Computed values

Crystal; Space group; System; Functional; Remark; Result
WNi3Zn2; P4/mmm; (101) surface, 10.3 Å film; DFT (PBEsol); -; N(E) within ~0.2 eV of EF 0.661 states/eV per atom
Ni5Al; Pmmn; (010) surface, 11.1 Å film; HSEsol; -; "N(E) within ~0.2 eV of EF 0.263 states/eV per atom; spin polarization near the Fermi level -30.45 %; max. atomic spin moment ms 0.826 Bohr magnetons"
AgAu₂; No. 63; -; WC; -; N(E) within ~0.2 eV of EF 0.293 states/eV per atom
AlAg₂(0 0 1) surface; No. 129; 12.0-Å-thick slab; DFT (r2SCAN); -; N(E) within ~0.2 eV of EF 0.397 states/eV per atom
PtIn2; -; (101) film, about 11 Å thick, with Al for the outermost In; hybrid DFT (HSE06); doubtful; N(E) within ~0.2 eV of EF 0.413 states/eV per atom
LaScNi2Sn2; P-3m1; -; HSE03; -; N(E) within ~0.2 eV of EF 0.356 states/eV per atom
GaTi₃O(1 1 0) surface; No. 63; 8.9-Å-thick slab; DFT (LDA); -; N(E) within ~0.2 eV of EF 1.035 states/eV per atom
TiS₂; No. 186; two-dimensional crystal, 2-layer slab; DFT (LDA); -; N(E) within ~0.2 eV of EF 0.204 states/eV per atom